DFT results

compound	case	theory	remark	result
Fdd2 Y3Ge5(010) on P3221 SiO2(10-10)	-	r²SCAN+rVV10 with HSE06 band edges	this method failed a lab check: a barrier's change between two metals on one substrate	Schottky barrier height for electrons 3.01 eV; Schottky barrier height for holes 4.86 eV
WSi2 on InAlP2(110)	-	r2SCAN	-	interface energy 2.02 J/m2
LaScO₃/Ba₀.₅Sr₀.₅HfO₃ interface grown on LaInO₃(001)	-	a dielectric-dependent hybrid + SOC	this method failed a lab check: barrier for electrons	conduction band offset ΔEc (positive if lower in LaScO₃) -0.489 eV
PdTe₂ deposited on AlGaN₂(101̄0)	-	r2SCAN	-	interface energy 1.74 J/m2
a-ZrO₂–largely disordered Mo₃Ca interface, interfacial oxygen 7 nm⁻²	-	r2SCAN	a learned potential made the glass	Φm of the separated electrode 3.230 eV
ZnO/Cd₀.₁₂₅Zn₀.₈₇₅O interface grown on Cd₀.₁₂₅Zn₀.₈₇₅O(0001)	-	HSE06 + SOC	this method failed a lab check: barrier for holes	valence band offset ΔEv (positive if lower in Cd₀.₁₂₅Zn₀.₈₇₅O) -0.052 eV
Ru2P on 6H-SiC(0001)	-	r2SCAN	-	interface energy 1.16 J/m2
rock-salt MgO(100) with a cubic TiIr₃(100) overlayer	-	r²SCAN+rVV10	-	shortest nearest-neighbour distance across the interface 2.35 angstrom; interfacial dipole 1.74 eV
a-ZrO₂–Co₃Pt interface	-	r2SCAN	a learned potential made the glass; this method failed a lab check: effective work function on HfO₂	effective work function (EWF) 4.525 eV
W₂C(101) (ζ-Fe2N type)/Ca(111) interface	-	r²SCAN+rVV10	-	separation work 2.55 J/m2; metal–substrate work of adhesion Wa (not exceeding 2σ_metal) 1.12 J/m2; contact angle θ 0 °; interfacial distance 1.98 angstrom
TaV₂ deposited on 4H-SiC(0001̄)	-	r2SCAN	-	interface energy 0.59 J/m2
GaAs₀.₇₅P₀.₂₅/AlAs₀.₉₃₇₅P₀.₀₆₂₅ interface grown on GaAs(001)	-	HSE06 + SOC	-	conduction band offset ΔEc (positive if lower in GaAs₀.₇₅P₀.₂₅) -0.063 eV; valence band offset ΔEv (positive if lower in AlAs₀.₉₃₇₅P₀.₀₆₂₅) 0.543 eV; theoretical band gap Eg of GaAs₀.₇₅P₀.₂₅ 1.506 eV; theoretical band gap Eg of AlAs₀.₉₃₇₅P₀.₀₆₂₅ 1.987 eV
PtSi(110)/Si₀.₅Ge₀.₅(111), F interstitial at the interface	0.63×10¹⁴ per cm²	r2SCAN	another sort of site lies lower; the Fermi level reaches a band edge; an idealized interface; this method failed its lab check	change in electron barrier height upon doping -0.02 eV
ZrNi₂Si₂ deposited on ZnO(0001)	-	r2SCAN	-	interface energy -1.52 J/m2
a-HfO₂–Ba₃Bi interface	-	r2SCAN	a learned potential made the glass	Φm of the separated electrode 2.402 eV
a-SiO₂/Si(001) gate stack	-	r²SCAN with dielectric-dependent hybrid r²SCAN band edges	a learned potential made the glass; doubtful; this method missed its lab check	IPE barrier Φe 4.21 eV
TiAl-terminated Ti₃AlN(111) (antiperovskite type)/Mg(0001) interface	-	r²SCAN+rVV10	-	separation work 2.41 J/m2; metal–substrate work of adhesion Wa (not exceeding 2σ_metal) 1.33 J/m2; contact angle θ 0 °; interfacial distance 2.45 angstrom
hexagonal MoS₂(0001) with a cubic NiAl(110) overlayer	-	r²SCAN+rVV10	this method failed a lab check: work of separation	ideal work of separation (W_sep) 0.48 J/m2
Fm-3m ZrO2(110) on F-43m ZnTe(110)	-	r²SCAN+rVV10 with HSE06 band edges	-	valence band offset ΔEv (positive if lower in ZnTe) -2.77 eV; conduction band offset ΔEc (positive if lower in ZnTe) 0.19 eV
rhombohedral KLaS₂(0001) with an A15 Nb₃Te(111) overlayer	-	r²SCAN+rVV10	this method failed a lab check: work of separation	ideal work of separation (W_sep) 0.79 J/m2
LaSi deposited on BP(001)	-	r²SCAN with HSE06 band edges	this method failed a lab check: a barrier's change between two contacts on one III–V crystal; this method failed a lab check: a barrier's change between two nitrides or other such compounds on Si or Ge	Schottky barrier height for electrons 0.93 eV; Schottky barrier height for holes 1.01 eV
a-Si₀.₇Ga₀.₃O₁.₈₅/SiGe gate stack	-	dielectric-dependent PBE0	a learned potential made the glass; this method failed its lab check	theoretical insulator band gap 8.058 eV
cubic CdS(100) on top of tetragonal MgSiAs₂(001), coincidence cell 2	-	r²SCAN+rVV10 with HSE06 band edges	not checked against measurements	valence band offset ΔEv (positive if lower in MgSiAs₂) -0.88 eV; conduction band offset ΔEc (positive if lower in MgSiAs₂) -0.52 eV
P-6m2 LiPd(0001) on R-3m Bi2Se3(0001)	-	r²SCAN+rVV10	this method failed a lab check: work of separation	ideal work of separation (W_sep) 1.32 J/m2
ZnS₀.₁₈₇₅Te₀.₈₁₂₅/Hg₀.₄₃₇₅Zn₀.₅₆₂₅Se interface grown on InP(001)	-	HSE06 + SOC	-	conduction band offset ΔEc (positive if lower in ZnS₀.₁₈₇₅Te₀.₈₁₂₅) -1.390 eV; valence band offset ΔEv (positive if lower in Hg₀.₄₃₇₅Zn₀.₅₆₂₅Se) 0.507 eV; theoretical band gap Eg of ZnS₀.₁₈₇₅Te₀.₈₁₂₅ 1.869 eV; theoretical band gap Eg of Hg₀.₄₃₇₅Zn₀.₅₆₂₅Se 0.986 eV
Nb4N5 on BP(110)	-	r²SCAN with HSE06 band edges	this method failed its lab check	Schottky barrier height for electrons 1.22 eV; Schottky barrier height for holes 0.73 eV
monoclinic ZrSe₃(001) on top of rhombohedral CaUO₄(112̄0)	-	r²SCAN+rVV10 with HSE06 band edges	-	valence band offset ΔEv (positive if lower in CaUO₄) 0.52 eV; conduction band offset ΔEc (positive if lower in CaUO₄) -2.12 eV
amorphous Hf0.8Al0.2O1.9 on SiGe3	-	dielectric-dependent PBE0	a learned potential made the glass; this method failed its lab check	theoretical insulator band gap 6.390 eV
orthorhombic Au₂O₃(010) on top of monoclinic In₆S₇(101)	-	r²SCAN+rVV10 with HSE06 band edges	-	valence band offset ΔEv (positive if lower in In₆S₇) -1.70 eV; conduction band offset ΔEc (positive if lower in In₆S₇) 0.10 eV
1L-MoTeS/1L-ZrSe₂	-	r²SCAN+rVV10 with HSE06 band edges	this method failed a lab check: barrier for holes	valence band offset ΔEv (positive if lower in MoTeS) 0.241 eV
MoSi2 on CdTe(110)	-	r2SCAN	-	interface energy 2.25 J/m2
P6/mmm YGa2(11-20) on Pnma SrCaSi(001)	-	r²SCAN+rVV10	-	shortest nearest-neighbour distance across the interface 2.48 angstrom; interfacial dipole 1.86 eV